Compound & Symmetry & Method & Frequency of the lowest Γ-point optical mode (negative values denote imaginary frequencies) [1/cm] \\
\hline
trigonal RbAgSiH$_{6}$ & P312 & LDA & -46.25 \\